DFT results

gas-phase reaction CuCp + H2O → Cu(OH) + CpH / ωB97M-V//PBE0-D3(BJ) (remark: not checked against measurements; the saddle lies below the separated products; the barrier from the reactants' complex may be much higher) / activation enthalpy at 298 K (one step, from separated reactants) 14.4 kJ/mol / Gibbs energy of activation at 298 K and 1 bar (one step, from separated reactants) 56 kJ/mol / Gibbs energy of activation at 500 K and 1 bar (one step, from separated reactants) 85 kJ/mol / Gibbs energy of activation at 700 K and 1 bar (one step, from separated reactants) 113 kJ/mol
gas-phase reaction Zn(NiPr2)2 → Zn(NHiPr)(NiPr2) + propene / ωB97M(2)//PBE0-D3(BJ) (remark: not checked against measurements) / activation enthalpy at 298 K (one step) 259.7 kJ/mol
gas-phase reaction PH2(NEtMe) → PH + HNEtMe / PBE0-D3(BJ) (remark: not checked against measurements; the products need a change of spin) / activation enthalpy at 298 K (one step) 205.3 kJ/mol / activation entropy at 298 K and 1 bar (one step) -4 J/(mol K)
ligand-exchange pathway from RhH(CO)4 + SiH2Cl2 to RhCl(CO)4 + SiH3Cl in the gas phase / PBE0-D3(BJ)//ωB97X-D3(BJ) (remark: not checked against measurements; part of the path wasn't followed, so the barrier may be higher) / activation enthalpy at 298 K (from separated reactants, singlet path) 142.5 kJ/mol